Calculated properties

rev-vdW-DF2 run on the reaction cyclo[C(CH3)CH2CH2CH2CH2]* → cyclo[C(CH3)CH2CH2CH2CH]* + H* on Ru(0001) (remark: this method missed its lab check) finished: activation energy (Ea) relative to the adsorbed reactant state = 0.33 eV